DFT results

1. weberite-type La3TaO7: HSE06 volume per atom 15.0 Å³ per atom